First-principles data

RPBE ΔSCF on r2SCAN+rVV10 geometries run on Ir(111), with a quarter layer of O in fcc hollows (2×2), surface Ir atom (bonded to O and 9 Ir, and to I of the adsorbate; 1.2 Å below the adsorbate-free surface's top heavy atom; one of 2 alike) beside reacted SiH2I2 (split into HISi (on Ir and O), OH (with O from the slab, with no bond to the surface) and I (on Ir)), coverage 0.98 per nm² (remark: its lab check passed, but had no case like this; other products may be lower) finished: BE(Ir 4f7/2) relative to the Fermi edge with single-line experimental calibration = 60.66 eV, ΔBE(Ir 4f7/2) vs. the substrate peak = -0.15 eV